When Cl at an interstitial site in a-InGaZnO4 (charge -1, as a chloride ion, with Cl bonded to In at 2.50 Å, Ga at 2.58 Å, Ga at 2.68 Å) is calculated with r²SCAN (remark: a learned potential made the glass), the highest harmonic wavenumber of the defect with the host atoms frozen is 277 cm^-1 and the QTAIM charge of that Cl atom is -0.66 e.
We ran r²SCAN on substitutional Cl at the O site in a-InGaZnO with In:Ga:Zn = 1:1:4 (charge +1, as a chloride ion, with Cl bonded to Zn at 2.33 Å, Ga at 2.35 Å, Ga at 2.36 Å) (remark: a learned potential made the glass) and found that its highest harmonic wavenumber of the defect with the host atoms frozen is 286 cm^-1 and its QTAIM charge of that Cl atom is -0.65 e.
We ran r²SCAN on the Cl dopant at the O site of amorphous Ga-Zn-O with cation ratio Ga:Zn = 1:2 (charge -1, as a chloride ion, with two electrons trapped near it, with Cl bonded to Zn at 2.31 Å, Zn at 2.47 Å, Zn at 2.79 Å) (remark: a learned potential made the glass; in a larger cell the conduction band may take its electrons) and found that its highest harmonic wavenumber of the defect with the host atoms frozen is 235 cm^-1 and its QTAIM charge of that Cl atom is -0.68 e.
We ran r²SCAN on interstitial F in amorphous Ga-Zn oxide (Ga:Zn = 5:1) (charge -1, as a fluoride ion, with F bonded to Ga at 1.96 Å, Ga at 2.06 Å) (remark: a learned potential made the glass) and found that its highest harmonic wavenumber of the defect with the host atoms frozen is 387 cm^-1 and its QTAIM charge of that F atom is -0.80 e.
We ran r²SCAN on F_i in a-In-Ga-Zn-O (In:Ga:Zn = 1:2:1) (charge -1, as a fluoride ion, with F bonded to Ga at 2.18 Å, In at 2.19 Å, Zn at 2.49 Å) (remark: a learned potential made the glass) and found that its highest harmonic wavenumber of the defect with the host atoms frozen is 347 cm^-1 and its QTAIM charge of that F atom is -0.81 e.
When F on O's site in amorphous Ga2O3 (charge -1, as a fluoride ion, with two electrons trapped near it, with F bonded to Ga at 1.98 Å, Ga at 2.02 Å) is calculated with r²SCAN (remark: a learned potential made the glass), the highest harmonic wavenumber of the defect with the host atoms frozen is 372 cm^-1 and the QTAIM charge of that F atom is -0.80 e.
When the N dopant at the O site of amorphous In-Zn-O with cation ratio In:Zn = 1:2 (charge -1, as a nitride ion, with N bonded to Zn at 1.94 Å, Zn at 1.97 Å, In at 2.07 Å, In at 2.08 Å) is calculated with r²SCAN (remark: a learned potential made the glass), the highest harmonic wavenumber of the defect with the host atoms frozen is 650 cm^-1 and the QTAIM charge of that N atom is -1.49 e.
We ran r²SCAN on N on O's site in amorphous In-Ga-Zn oxide (In:Ga:Zn = 5:1:3) (charge -1, as a nitride ion, with N bonded to Ga at 1.91 Å, Zn at 2.00 Å, In at 2.18 Å, In at 2.20 Å) (remark: a learned potential made the glass) and found that its highest harmonic wavenumber of the defect with the host atoms frozen is 661 cm^-1 and its QTAIM charge of that N atom is -1.55 e.